DFT results

According to GGA-PBE, P replacing C (P_C) (site 4 of 6) in NbSi5C6 in P3m1, no. 156 (1 in 24) has a density of states within about 0.4 eV of the Fermi level of 0.219 states/eV per atom.
According to r²SCAN, a neutral Nb vacancy defect (Vac_Nb) in NbMoN2 in P-6m2, no. 187 (48-atom cell) has a density of states within about 0.4 eV of the Fermi level of 0.455 states/eV per atom.
At the GGA-PBE level, a neutral N vacancy defect (Vac_N) (next to 1 Al) in GaAlNAs in P3m1, no. 156 (36-atom cell) shows a density of states within about 0.4 eV of the Fermi level of 0.179 states/eV per atom.
According to r²SCAN, neutral B in an interstitial position (B_i) in WMoN2 in P3m1, no. 156 (36-atom cell) has a density of states within about 0.4 eV of the Fermi level of 0.534 states/eV per atom.
According to GGA-PBEsol, IrRhAl2 in P4/mmm, no. 123 has a density of states within about 0.4 eV of the Fermi level of 0.304 states/eV per atom.
At the r²SCAN level, a neutral Nb vacancy defect (Vac_Nb) (next to 6 Se) in Nb2W2S3Se5 in P3m1, no. 156 (36-atom cell) shows a density of states within about 0.4 eV of the Fermi level of 0.319 states/eV per atom.
At the GGA-PBE level, IrCuAl2 in Pmmm, no. 47 (under -3% of biaxial strain in the (100) plane) shows a density of states within about 0.4 eV of the Fermi level of 0.331 states/eV per atom.
According to GGA-PBE, MgY2Ge2 in P4/mbm, no. 127 has a density of states within about 0.4 eV of the Fermi level of 0.313 states/eV per atom.